Q: What does r²SCAN+rVV10 give for LaNiBi2 (space group P4/nmm)?
A: The number of 5d electrons per lanthanum atom in filled states is 2.2, the number of 4f electrons per lanthanum atom in filled states is 0.2, the centroid of the occupied La 4f PDOS (E<sub>F</sub> = 0) is -1.54 eV, the number of 3d electrons per nickel atom in filled states is 9.0, the centroid of the occupied Ni 3d PDOS (E<sub>F</sub> = 0) is -1.51 eV and the number of 6s electrons per bismuth atom in filled states is 1.7.

Q: What does DFT-r2SCAN give for MgNi12B5 (space group Immm)?
A: The imaginary part of the interband dielectric function at 0.5 eV is 113, the imaginary part of the interband dielectric function at 0.75 eV is 80, the imaginary part of the interband dielectric function at 1 eV is 46, the imaginary part of the interband dielectric function at 1.25 eV is 36, the imaginary part of the interband dielectric function at 1.5 eV is 30 and the imaginary part of the interband dielectric function at 2 eV is 20.

Q: What does r²SCAN+rVV10 give for monoclinic CsCrP<sub>2</sub>SeS<sub>6</sub> (space group C2, #5)?
A: The antiferromagnetic ordering temperature is 12 K, the mean-field transition temperature T<sub>MF</sub> is 26 K, the T<sub>CW</sub> is -32 K, the total magnon bandwidth W<sub>mag</sub> is 5.1 meV, the maximum magnon velocity is 3.6 km/s and the lowest magnon propagation speed is 0.53 km/s.

Task: estimate the DFT-HSE06 result for Ra2MgUO6 (space group Fm-3m).
Answer: calculated E<sub>gap</sub> 3.8 eV

Q: What does DFT-r2SCAN give for the 151Eu Mössbauer effect in monoclinic LiEuP<sub>4</sub>O<sub>12</sub> (lithium europium tetraphosphate) (space group C2/c, #15)?
A: The δ(Eu) relative to EuF<sub>3</sub> is 1.4 mm/s.

Q: What does DFT-r2SCAN give for cubic CrAl<sub>7</sub> (space group Fm-3m, #225)?
A: The unscreened Drude ħω_p is 6.70 eV, the first (lowest) plasmon energy is 16.36 eV, the −Re(ε)/Im(ε) at a wavelength of 633 nm is 0.55, the solar absorptance α<sub>s</sub> (opaque) is 24 %, the daylight transmission at 10 nm thickness is 10 % and the mean ε2 over 800–2500 nm (interband only, no Drude term) is 68.

Q: What does r²SCAN shifted to the HSE06 gap + SOC give for PoS2 (space group C2/m)?
A: The calculated energy difference ΔE (absorption onset minus band gap) is 0.12 eV, the direct-transition absorption onset at α = 10 × 10⁴ cm⁻¹ is 1.93 eV and the theoretical maximum power conversion efficiency of a 0.5 μm thick solar cell from direct absorption is 29.4 %.

Q: What does DFT-r2SCAN give for Ca8Pd2Al (space group C2/m)?
A: The volume is 31 A^3/atom.

Q: What does r²SCAN shifted to the HSE06 gap give for tetragonal Na<sub>7</sub>O<sub>2</sub>Br<sub>3</sub> (space group I4/mmm, #139)?
A: The direct-transition absorption onset at α = 1 × 10⁴ cm⁻¹ is 3.45 eV, the calculated energy difference ΔE (absorption onset minus band gap) is 0.04 eV, the direct-transition absorption onset at α = 10 × 10⁴ cm⁻¹ is 5.50 eV, the 589 nm absorption coefficient due to k-conserving transitions is 0.00 per μm and the theoretical maximum power conversion efficiency of a 0.5 μm thick solar cell from direct absorption is 1.4 %.

Task: estimate the r²SCAN+rVV10 result for trigonal EuMg<sub>5</sub>Sb<sub>4</sub> (space group P-3m1, #164).
Answer: mean atoms-in-molecules (AIM) charge on Eu 1.35 e, mean atoms-in-molecules (AIM) charge on Mg 1.57 e and mean atoms-in-molecules (AIM) charge on Sb -2.29 e

Q: What does DFT-r2SCAN give for Ca2MgPtO6 (space group C2/m)?
A: The unsigned quadrupole coupling constant (QCC) of Mg is 1.21 MHz and the highest Mg NQR frequency is 0.359 MHz.

Q: What does r²SCAN+U+rVV10 give for trigonal Cs<sub>3</sub>Fe<sub>2</sub>Cl<sub>9</sub> (space group P-3m1, #164)?
A: The C11 is 44.8 GPa, the C12 is 14.6 GPa, the C13 is 9.2 GPa, the C33 is 38.8 GPa, the C44 is 10.1 GPa and the C14 is 2.6 GPa.